DFT results

yttrium silicide (Y$_{11}$Si$_{10}$) [I4/mmm] by r2SCAN → volume magnetization μ$_{0M}$ 0.015 T, spin polarization P at the Fermi energy 4 %
Ba4IrSn [C2/c] by r2SCAN → volume magnetization μ$_{0M}$ 0.041 T, spin polarization P at the Fermi energy 22 %
lead manganese chloride (PbMnCl$_6$) [C2/c] by r2SCAN+U+rVV10 → volume magnetization μ$_{0M}$ 0.18 T
V4Mn3Ni [Pmmm] by r2SCAN → volume magnetization μ$_{0M}$ 0.14 T, spin polarization P at the Fermi energy -5 %
intermetallic V$_2$RhPt$_5$ [Pbam] by r2SCAN → volume magnetization μ$_{0M}$ 0.19 T, spin polarization P at the Fermi energy 54 %
rubidium strontium plutonium bromide (Rb$_2$SrPuBr$_8$) [P-1] by r2SCAN+U → volume magnetization μ$_{0M}$ 0.099 T
intermetallic Fe$_5$Zn [Cmmm] by r2SCAN → volume magnetization μ$_{0M}$ 2.12 T, spin polarization P at the Fermi energy -34 %
actinium magnesium plutonium oxide (AcMgPuO$_6$) [P312] by r2SCAN+U → volume magnetization μ$_{0M}$ 0.086 T